Formula  Symmetry  Case  Theory  Remark  Result
potassium uranate (K2UO4)  I4/mmm  Pu at the U position, substituted fraction x = 1/5  r2SCAN0  doubtful  calculated widest gap near the Fermi level 3.987 eV
intermetallic MnAu7  I4/mmm  neutral Mn-on-Au antisite (site 2 of 3), 32-atom supercell  PBEsol+DMFT  -  largest lasting moment of a d shell in the paramagnet 3.912 μB; largest instantaneous moment of a d shell 3.995 μB
intermetallic Au2Ag2GaSn7  P1  intermediate defect pair  SevenNet-0 (machine-learned potential)  doubtful  interaction energy of the pair (negative for attraction) -0.009 eV
Pt3Ag  R-3m  (11-20) surface, 6.9 Å film  HSE06 hybrid DFT  -  density of states within about 0.2 eV of the Fermi level 0.510 states/eV per atom